First-principles data

When an F atom (in F5Mo; bonded to Mo; one of 2 alike) of reacted MoF6 (split into F5MoO (with O from the slab, on In) and F (on In)) on bare bixbyite In2O3(111) (coverage 0.56 per nm²) is calculated with r²SCAN+rVV10 (remark: other products may be lower), the bond length d(F-Mo) is 1.83 Å and the vertical distance above the highest heavy atom of the adsorbate-free surface is 3.0 Å.